First-principles data

Calculations on In2AlSb3 (I-4m2) (anion: Sb) with r2SCAN+rVV10 yield an energy of hydrolysis to SbH3 of -1.80 eV per H₂O.